Computed values

Compound	Symmetry	Case	Method	Remark	Result
gas-phase insertion pathway from MoF6 + SiCl2 to Mo(SiCl2F)F5	-	-	transition-state theory with Eckart tunneling on CCSD(T)//ωB97X-D3(BJ)	the same calculation in ωB97M-V missed its lab check on rates; may be far slower at low pressure; its basis overbinds saddles with such heavy atoms, so the barrier is probably too low	log10 of the high-pressure-limit rate constant (cm³ molecule⁻¹ s⁻¹) at 100 °C -20.0; log10 of the high-pressure-limit rate constant (cm³ molecule⁻¹ s⁻¹) at 200 °C -18.8; log10 of the high-pressure-limit rate constant (cm³ molecule⁻¹ s⁻¹) at 300 °C -17.9; log10 of the high-pressure-limit rate constant (cm³ molecule⁻¹ s⁻¹) at 400 °C -17.4
TiN(111), with a full layer of O in the places of the next N, and H on one O in three, carrying the product of O-H* + MoCl5 → O-MoCl4* + HCl	-	reaction MoCl4* + H2 → MoHCl3* + HCl, supercell area 0.93 nm², p_gas = 10 Pa	transition-state theory on r2SCAN+rVV10	not checked against measurements; a higher saddle may lie on the way; an unconfirmed saddle; from a constrained structure, not a true saddle; the precursor's own reaction is doubtful	log10 of the net turnover frequency in s⁻¹ at 150 °C, neglecting competing reactions -8.2; log10 of the net turnover frequency in s⁻¹ at 250 °C, neglecting competing reactions -5.9; log10 of the net turnover frequency in s⁻¹ at 350 °C, neglecting competing reactions -4.4; log10 of the net turnover frequency in s⁻¹ at 450 °C, neglecting competing reactions -3.3
antiperovskite Ti3InC	Pm-3m	DFT-r2SCAN optimised crystal structure	HSE06	-	ballistic conductance per unit area across the (001) plane 0.463 ×10¹⁵ S/m²; ballistic conductance per unit area across the (110) plane 0.433 ×10¹⁵ S/m²; ballistic conductance per unit area across the (111) plane 0.431 ×10¹⁵ S/m²
non-crystalline SiO2 with 4.1 surface OH groups per square nanometer	-	reaction [C4H9O3P]H* + HfI4 → [C4H9O3P]HfI3* + HI at a full inhibitor layer of butylphosphonic acid (bound by BuPO3H2 + OH* → PC4H10O3* + H2O; 3.4 per nm²), supercell area 1.45 nm², p_gas = 10 Pa	transition-state theory on ωB97M-V//r2SCAN+rVV10	not checked against measurements; a chelated product may be lower; one patch of a glass that a learned potential made; the slab has a lower form; with estimated vibrations	log10 of the net turnover frequency in s⁻¹ at 150 °C, neglecting competing reactions 4.0; log10 of the net turnover frequency in s⁻¹ at 250 °C, neglecting competing reactions 3.9; log10 of the net turnover frequency in s⁻¹ at 350 °C, neglecting competing reactions 3.9
aqueous half-reaction [TiO(H2O)5]²⁺ + e⁻ ⇌ [Ti(OH)2(H2O)4]⁺	-	-	PBE0-D3(BJ)/SMD//B3LYP-D4 with 12 explicit outer waters	the method's mean absolute error on like measurements is 0.19 V	E⁰ vs. standard hydrogen electrode -0.02 V
amorphous InGaZnO4 (cooled at 270 K/ps)	-	O atom (bonded to 1 In and 3 Zn; 2.96 Å from the defect) at an O vacancy (charge 0; the missing O was bonded to 1 In, 1 Ga and 2 Zn; nearest metals Zn at 1.8 Å, Ga at 1.9 Å, In at 2.0 Å, Zn at 2.5 Å and Zn at 3.7 Å)	r²SCAN	not checked against measurements; a learned potential made the glass; with the core hole its sign may differ	initial-state ΔBE(O 1s) vs. the O mean in the defect-free film 0.29 eV; initial-state ΔBE(O 1s) vs. the same atom without the defect 0.21 eV
amorphous 1:3:2 indium-gallium-zinc oxide	-	In atom (bonded to 5 O and 1 H; to 5 O without the defect; 1.79 Å from the defect) at an O vacancy holding two H (charge 0; as two H on metals; the missing O was bonded to 2 In, 1 Ga and 1 Zn; nearest metals In at 1.6 Å, Ga at 1.8 Å, Zn at 2.7 Å, In at 3.3 Å and Ga at 3.8 Å)	LAK on r2SCAN geometries	such values missed their lab check, which had only other elements; a learned potential made the glass; the structure isn't a minimum in HSE06; includes a lasting rearrangement of the glass	¹¹⁵In nuclear quadrupole coupling constant (C_Q) 204 MHz
orthorhombic Pca2_1 Hf0.5Zr0.5O2 with La and Si on 12.5% and 6.25% of the cation sites and compensating V_O on 3.12% of the O sites	-	mechanically free, single Hf13Zr13La4Si2O62 SQS, monodomain, long axis as 1, polarization as 3, sign of P taken from the fluorite reference	GGA-PBEsol	not checked against measurements	piezoelectric coefficient d31 -2.4 pm/V; piezoelectric coefficient d32 -3.9 pm/V; piezoelectric coefficient d15 1.7 pm/V; piezoelectric coefficient d24 10.2 pm/V
adsorbate-free W(100)	-	one impact of a neutral 25 eV He atom, target at 0 K, bombarded at normal incidence, line of incidence 1.18 Å from W in the surface plane and 1.37 Å from W 1.5 Å beneath it, depth zero at the highest host atom, negative on the vacuum side	r2SCAN molecular dynamics	one trajectory, not a mean	nearest-neighbor distance of the projectile at t = 53.3 fs 3.93 Å
asymmetric CSL boundary of fcc Rh with an O interstitial, Σ75, 52.2°, (3 -4 0)/(2 -11 10)	-	MLIP stability rank 3/164 (rank 1 most stable), solute coverage 0.92 atoms/nm²	PBEsol + Landauer transport	the same calculation in r2SCAN missed its lab check on pure metals' clean boundaries	ΔγGB (specific resistance change from the clean GB) -0.002 fΩ m²; area-normalized resistance 0.421 fΩ m²; mean probability of electron backscattering into the (3 -4 0) grain for incidence from that grain 49.6 %; mean probability of electron backscattering into the (2 -11 10) grain for incidence from that grain 49.1 %; areal Landauer conductance 1.172 ×10¹⁵ S/m²
amorphous 2:2:1 indium-gallium-zinc oxide	-	In atom (bonded to 6 O at 2.08 to 2.26 Å), sample 5, generated by quenching, no defect introduced	r²SCAN	such values missed their lab check, which had only other elements; a learned potential made the glass	¹¹⁵In nuclear quadrupole coupling constant (C_Q) 162 MHz; electric field gradient asymmetry parameter 0.57
a regular Si-O bond near the interface of SiO2 on the polar faces of GaN	-	1.3 Å into the amorphous SiO2 from interface 1, the Ga face, (0001), of GaN against SiO2, total charge 0, reaction: Si-O + H2O → Si-OH + H-O	HSE06	one path at one site in one model; an end point may not be fully relaxed; more than one step, with one saddle converged; the path dips below its end; the products have a lower arrangement; not checked against measurements	reverse reaction barrier 1.89 eV